crystal & space group & case & theory & remark & result \\
\hline
4Ha-TaSe2 & - & - & WC & - & density of states within about 0.4 eV of the Fermi level 0.669 states/eV per atom \\
TaW5 & C2/m & - & HSE06 & - & density of states within about 0.4 eV of the Fermi level 0.319 states/eV per atom \\
HfTa3Si2 & Fmm2 & - & MS0 & - & density of states within about 0.4 eV of the Fermi level 0.548 states/eV per atom \\
W5Mo7 & P2/m & neutral missing tungsten atom (v_W) (site 3 of 4), 24 atoms per supercell & r2SCAN & - & density of states within about 0.4 eV of the Fermi level 0.531 states/eV per atom \\
Nb6PtGe & Pm-3 & neutral missing platinum atom (v_Pt), 32 atoms per supercell & rMS-RPBEl & - & density of states within about 0.4 eV of the Fermi level 1.136 states/eV per atom \\
Ta2Co & I4/mcm & Fe substituting for Co, 1 in 8 & PBEsol & - & density of states within about 0.4 eV of the Fermi level 0.949 states/eV per atom \\
ScZr4In5 & P4/mmm & neutral missing indium atom (v_In) (site 2 of 3), 40 atoms per supercell & PBEsol & - & density of states within about 0.4 eV of the Fermi level 0.742 states/eV per atom \\
GeSi7 & R-3m & under +0.8% of biaxial strain in the (0001) plane ({111} on the underlying cubic axes) & HSE06 & - & density of states within about 0.4 eV of the Fermi level 0.382 states/eV per atom \\
YCu2O4 & C2/c & Cl substituting for O, 1 in 16 & PBEsol & doubtful: it relaxed to a cell whose proportions differ from the given one's by over 8% & density of states within about 0.4 eV of the Fermi level 0.389 states/eV per atom; spin polarisation near the Fermi level 12.11 %; net spin moment of the cell 4.197 μB; largest spin moment on one atom 0.445 μB \\
ScHfRh6 & P4/mmm & - & SG4 & - & density of states within about 0.4 eV of the Fermi level 0.984 states/eV per atom \\
NbMoSn2S8 & Pmm2 & neutral missing sulfur atom (v_S) (next to 1 Nb and 2 Sn), 24 atoms per supercell & LAK & - & density of states within about 0.4 eV of the Fermi level 0.239 states/eV per atom \\
La2Cu3Si & P63/mmc & neutral missing copper atom (v_Cu), 36 atoms per supercell & SOGGA & - & density of states within about 0.4 eV of the Fermi level 0.472 states/eV per atom \\
Sc5AsSe5 & C2/m & - & mBEEF & - & density of states within about 0.4 eV of the Fermi level 0.334 states/eV per atom \\
Ba4SrGaAl5 & P-6m2 & neutral aluminum on the barium site (Al_Ba) (14-fold site), 44 atoms per supercell & r2SCAN+SOC & - & density of states within about 0.4 eV of the Fermi level 0.584 states/eV per atom \\
Ru2Ni5Ge2Si2 & P3m1 & manganese at the nickel position (Mn_Ni) (next to 1 Ge, 3 Ni, 6 Ru and 4 Si), site fraction 1/15 & optB86b-vdW & - & density of states within about 0.4 eV of the Fermi level 0.616 states/eV per atom; spin polarisation near the Fermi level -8.59 %; net spin moment of the cell 3.56 μB; largest spin moment on one atom 2.698 μB \\
Fe4NiGa2 & C2/m & - & SOGGA11 & - & density of states within about 0.4 eV of the Fermi level 0.618 states/eV per atom; spin polarisation near the Fermi level 11.27 %; largest spin moment on one atom 2.111 μB \\
TiRuRhAl & F-43m & zinc at the aluminum position (Zn_Al), site fraction 1/8 & vdW-DF-cx & - & density of states within about 0.4 eV of the Fermi level 0.256 states/eV per atom \\
Hf3Ge & P1 & gallium at the germanium position (Ga_Ge), site fraction 1/8 & r2SCAN & - & density of states within about 0.4 eV of the Fermi level 0.820 states/eV per atom \\
La3NiAl5 & P31m & neutral Ni-on-Al antisite (9-fold site), 27-atom cell & HSE06 & - & density of states within about 0.4 eV of the Fermi level 0.434 states/eV per atom \\
Mg3Y3AuCu2 & P31m & neutral Cu vacancy, 27-atom cell & HSE06 & - & density of states within about 0.4 eV of the Fermi level 0.668 states/eV per atom \\
Sc4AuSeS2 & P2/m & - & HSE06 & - & density of states within about 0.4 eV of the Fermi level 0.447 states/eV per atom \\
Hf2Sb & I4/mmm & Si substituting for Sb, 1 in 16 & PBEsol & - & density of states within about 0.4 eV of the Fermi level 0.699 states/eV per atom \\
LaZnAl & P4/nmm & indium at the aluminum position (In_Al), site fraction 1/8 & r2SCAN+SOC & - & density of states within about 0.4 eV of the Fermi level 0.722 states/eV per atom \\
ZrFe6P4 & P-6m2 & neutral missing iron atom (v_Fe) (4-fold site), 33 atoms per supercell & PBEsol & - & density of states within about 0.4 eV of the Fermi level 0.793 states/eV per atom \\
MgHfAl2 & P4/mmm & silver at the magnesium position (Ag_Mg), site fraction 1/8 & r2SCAN & - & density of states within about 0.4 eV of the Fermi level 0.292 states/eV per atom \\
Fe2Pt3Al & Cmmm & - & r2SCAN & - & density of states within about 0.4 eV of the Fermi level 0.520 states/eV per atom; spin polarisation near the Fermi level -54.73 %; largest spin moment on one atom 3.240 μB \\
Cu5Ge & C2/m & - & LDA & - & density of states within about 0.4 eV of the Fermi level 0.298 states/eV per atom \\
Au2Al & Cmc21 & neutral Au vacancy (9-fold site), 36-atom cell & optPBE-vdW & - & density of states within about 0.4 eV of the Fermi level 0.293 states/eV per atom \\
BaScP2O8 & P-3m1 & neutral missing oxygen atom (v_O) (3-fold site), 36 atoms per supercell & r2SCAN & - & density of states within about 0.4 eV of the Fermi level 0.541 states/eV per atom \\
Y3NbRu4 & P4/mmm & neutral ruthenium on the niobium site (Ru_Nb), 32 atoms per supercell & HSE06 & - & density of states within about 0.4 eV of the Fermi level 0.435 states/eV per atom \\
RuRhPt6 & P4/mmm & neutral platinum on the ruthenium site (Pt_Ru), 32 atoms per supercell & PBEsol & - & density of states within about 0.4 eV of the Fermi level 1.479 states/eV per atom \\
Y2Sc2BiTe3 & Cmmm & - & LDA (VWN) & - & density of states within about 0.4 eV of the Fermi level 0.691 states/eV per atom \\